Calculated properties

* CuPt3Sc2Si4 [P-4m2], neutral point defect Pt_Sc, 40-atom host supercell, chemical potentials taken from the elemental phases: PET-OMat-S (machine-learned potential) formation enthalpy 2.62 eV